Calculated properties

Compound & System & Theory & Surface preparation energy (distortion to the adsorption geometry) [eV] & E(adsorbate in adsorbed geometry) − E(relaxed free adsorbate) [eV] & Adsorbate-surface interaction energy relative to the deformed fragments [eV] & Adsorption energy contribution from nonlocal vdW correlation [eV] \\
\hline
Al(iBu)3 adsorbed on α-cristobalite SiO2(101) with 4.9 single silanols per nm² & non-dissociative adsorption, θ = 0.61 nm⁻² & r2SCAN+rVV10 & 0.33 & 0.29 & -2.06 & -0.58 \\